Calculations on TlLaS$_{2}$ in R$\bar{3}$m, #166 with DFT (LDA) yield a volume of 27.1 Å³ per atom. With DFT (LDA), we obtain for D0a Ni$_{3}$Nb a density of states within about 0.2 eV of the Fermi level of 0.649 states/eV per atom. With DFT (r2SCAN), we obtain for ordered CsHgBrI$_{1.5}$Cl$_{0.5}$ in Pm, #6 (+1.6% [001] uniaxial strain) (remark: doubtful: the cell may not be fully relaxed) a longest distance from I to its first shell of neighbours of 2.788 Å. With hybrid DFT (HSE06), we obtain for CrMgF$_{5}$ in C2/c, #15 (collinear uudd ordering) a net magnetic moment of 0.00 μB per atom. With rev-vdW-DF2, we obtain for NaHTe in P4/nmm, #129 (remark: doubtful: the cell is unstable against strain in DFT) an elastic constant C11 of 7.11 GPa, an elastic constant C12 of 25.86 GPa, an elastic constant C13 of 1.56 GPa, an elastic constant C33 of 17.72 GPa and an elastic constant C44 of -18.96 GPa. Calculations on Co$_{5}$USi$_{3}$ in P4/mmm, #123 ((001) in-plane biaxial strain of +2.25%) with DFT (r2SCAN) (remark: doubtful) yield a volume of 13.3 Å³ per atom. Calculations on AlIrNbLi in P4$_{2}$/mmc, #131 with DFT (LDA) yield a density of states within about 0.4 eV of the Fermi level of 0.373 states/eV per atom. With hybrid DFT (HSE06), we obtain for ordered Hf$_{0.2}$Zr$_{0.6}$Ti$_{0.2}$O$_{2}$ in R3m, #160 (remark: doubtful: it includes the strain energy of another functional's geometry) a formation energy of -3.47 eV per atom.